Simulation summary

crystal; space group; case; theory; remark; result
HfZr2N; Cmc21; -; vdW-DF3-opt1; -; density of states within about 0.2 eV of the Fermi level 0.678 states/eV per atom
Ge₂LaMn₃(10-10); P6₃/mmc, hexagonal; 10.5 Å thick layer; HSE06 hybrid DFT; -; net magnetic moment 1.89 μB per atom
C₂Hf₃(11-20); R-3m, rhombohedral; 4.9 Å thick layer; HSE06 hybrid DFT; doubtful: it includes the strain energy of another functional's geometry; surface energy 3.06 J/m²
Hf6ZrTi2; P6/mmm; (10-10) surface, 4.2 Å film; HSE06 hybrid DFT; -; density of states within about 0.2 eV of the Fermi level 0.911 states/eV per atom
CoH₆Rb₃; Fm-3m, cubic; neutral vacant Co site, 40 atoms per supercell; GGA-PBEsol; -; "theoretical widest gap near the Fermi level 1.609 eV; theoretical gap between filled and empty levels 0.000 eV"
Zr2PdS4; I41/amd; neutral Zr-on-Pd antisite, 28-atom cell; MS0; doubtful: the moment doesn't fit the electron count, so bands are partly filled on this k-mesh; "net spin moment of the cell 0.846 μB; largest spin moment on one atom 0.120 μB"
CoFe₁₀Mn₂NiPt₂; Imm2, orthorhombic; -; BEEF-vdW; doubtful: it includes the strain energy of another functional's geometry; energy of mixing from MnFe5PtCo and MnFe5PtNi in the Amm2 structure 1.644 meV/atom
In4NP3; -; (11-20) film, about 10 Å thick, with As for the outermost P; DFT-LDA; -; ionization potential 5.14 eV
YAg5Al7; C2; neutral Al-on-Ag antisite (next to 4 Ag and 6 Al), 26-atom cell; OFR2; -; density of states within about 0.4 eV of the Fermi level 0.274 states/eV per atom
Sb₂Se₆Sn₃; P-31m, trigonal; -; HSE06 hybrid DFT; -; theoretical band gap 0.00 eV
AuCoIn₃; P3m1, trigonal; Sn dopant on an In site (9-fold site), sublattice concentration 1/18; r2SCAN meta-GGA; -; density of states within about 0.4 eV of the Fermi level 0.354 states/eV per atom
Hf₃Pb; P6₃/mmc, hexagonal; -; r2SCAN meta-GGA; doubtful: the cell is unstable against strain in DFT; "elastic constant C11 81.94 GPa; elastic constant C12 189.0 GPa; elastic constant C13 71.02 GPa; elastic constant C33 204.1 GPa; elastic constant C44 33.32 GPa"
BiCu₆SbSe₈; Amm2, orthorhombic; -; GGA-PBEsol; -; volume 22.7 Å³ per atom
PdSe₆WZr; -; sheet; r2SCAN+SOC; -; density of states within about 0.4 eV of the Fermi level 0.252 states/eV per atom
Hf₂Pt₄S₁₆TiZr; C2/m, monoclinic; -; DFT-LDA; -; hole mass (harmonic mean over directions) 0.675 m_e
Al₄As₄SeZn(11-20); R3m, rhombohedral; 4.0 Å thick layer; r2SCAN meta-GGA; -; ionization potential 5.89 eV